Simulation summary

With DD-RSH-CAM, we obtain for O vacancy in CuMgVO4 (Cmcm) (site 8g at 0.25 0.02 0.25) (remark: further charges may be stable) a transition level above valence band (+2/+1) of 1.65 eV, a transition level below conduction band (+2/+1) of 2.43 eV, a transition level above valence band (+1/0) of 2.46 eV and a transition level below conduction band (+1/0) of 1.62 eV.

Calculations on a (001) slab of HoNiSi2 (Cmcm) (outermost layer HoNiSi2, subsurface HoNiSi2) with r2SCAN meta-GGA yield an outer atoms move out from slab middle (Ho) of -0.05 Å, an outer atoms move out from slab middle (Ni) of -0.01 Å and an outer atoms move out from slab middle (Si) of 0.05 Å.